Ge<sub>3</sub>Cl<sub>8</sub> (space group P2<sub>1</sub>/c), -1.6% uniaxial strain along [010]
functional: rev-vdW-DF2
atomic volume: 24.1 A^3/atom

Cd<sub>3</sub>In (space group Pm-3m)
functional: PBEsol
electronic DOS in a window of about ±0.2 eV centered on the Fermi energy: 0.366 states/eV per atom
average v<sub>F</sub>: 12.88 10⁵ m/s